At the MACE-MPA-0 (machine-learned potential) level, Ti2Ta3Si4 (space group P21/c) shows a volume of 15.8 Å³/atom. At the DFT-r2SCAN level, the (001) surface plane of IrSb₂ (space group #14) (6.1 Å thick film) (remark: doubtful) shows a work function of 4.33 eV.